| Formula | Symmetry | Functional | Remark | Result |
|---|---|---|---|---|
| Rh₃LaSb | Imma, orthorhombic | DFT-r2SCAN | - | hyperbolic bandwidth 0.00 eV; avg. Im ε_inter for λ from 800 to 2500 nm 43 |
| Mn₂ScSi₂ | I4/mmm, tetragonal | DFT-r2SCAN | metallic, and in good metals electrons carry most of the heat | PBEsol Wiedemann-Franz electronic thermal conductivity κel at 300 K 24 W/mK; bulk-to-shear modulus ratio 1.70; longitudinal wave speed cL 7.13 km s⁻¹; transverse speed of sound 4.09 km s⁻¹; vm 4.55 km s⁻¹; Debye temperature 553 K; minimum phonon thermal conductivity 1.4 W/mK |
| GaPd₄Ba₂As₃ | P-4m2, tetragonal | DFT-r2SCAN | - | mean Bader basin volume V_Bader of Ba 24.4 Å³; mean Bader basin volume V_Bader of Pd 20.3 Å³; mean Bader basin volume V_Bader of Ga 16.8 Å³; mean Bader basin volume V_Bader of As 21.3 Å³ |
| In₃PbK₃Br₈ | R-3m, rhombohedral | r2SCAN+rVV10 | - | effective mass of holes in the a–b plane 2.6 m₀; m*h,∥c 7.4 m₀ |
| C₁₁H₁₁ClNO₅Re | Pc, monoclinic | r2SCAN+rVV10 | - | distance to the convex hull 249 meV/atom; energy of cohesion 5.02 eV atom⁻¹; mass density 2.38 g/cm3; SOC-corrected formation energy -0.390 eV atom⁻¹ |
| indium monotelluride-I | - | r2SCAN+rVV10 | - | Fermi-level DOS projected onto In 5s orbitals (per eV per In atom) 0.016; Fermi-level DOS projected onto In 5p orbitals (per eV per In atom) 0.014; Fermi-level DOS projected onto Te 5s orbitals (per eV per Te atom) 0.003; Fermi-level DOS projected onto Te 5p orbitals (per eV per Te atom) 0.014 |
| Ce4ThN5H4 | I-4 | DFT-r2SCAN | - | magnitude of the Ce spin magnetic moment with spin-orbit coupling 0.21 Bohr magnetons; total spin magnetization with SOC 0.97 μB per formula unit |
| HgBa₂Sb₂ | Cmc2₁, orthorhombic | r2SCAN+rVV10 shifted to the HSE06 gap | - | calculated onset energy in excess of the band gap Eg 0.14 eV; direct absorption onset at α = 10 μm⁻¹ 1.74 eV; absorption coefficient at 589 nm from direct transitions 25 per μm; photovoltaic efficiency limit of a 0.5 μm film from direct optical transitions 15.0 % |
| ScZrRuCu | P4mm | DFT-r2SCAN | - | ρ × λ (worst axis) 11.2 ×10⁻¹⁶ Ω m² |
| rock-salt tin monoselenide | - | r2SCAN+rVV10 | - | mean Bader basin volume V_Bader of Sn 23.6 Å³; mean Bader basin volume V_Bader of Se 30.0 Å³ |
| YSb3Te6 | P21/m | r2SCAN+rVV10 | - | 4d orbital population per Y atom (occupied states) 1.9; 5s orbital population per Sb atom (occupied states) 1.9; centroid of the occupied Sb 5s PDOS (E_VBM = 0) -9.17 eV; 5p orbital population per Sb atom (occupied states) 2.7; 5s orbital population per Te atom (occupied states) 1.8; centroid of the occupied Te 5s PDOS (E_VBM = 0) -11.27 eV |
| GaBe₂CuS₄ | I-42m, tetragonal | DFT-r2SCAN | - | elastic constant C11 137 GPa; elastic constant C12 66.7 GPa; elastic constant C13 70.2 GPa; elastic constant C33 143 GPa; elastic constant C44 68.5 GPa; elastic constant C66 65.9 GPa |